Computed values

When the gas-phase reaction Si2Cl6 + HF → SiFCl3 + SiHCl3 is calculated with CCSD(T)//PBE0-D3(BJ) (remark: not checked against measurements), the enthalpy change of the reaction at 298 K is -143.5 kJ mol⁻¹.

We ran ωB97M(2)//PBE0-D3(BJ) on the gas-phase reaction P(NEt2)3 → P(NHEt)(NEt2)2 + C2H4 (remark: not checked against measurements) and found that its enthalpy change of the reaction at 298 K is 77.3 kJ mol⁻¹.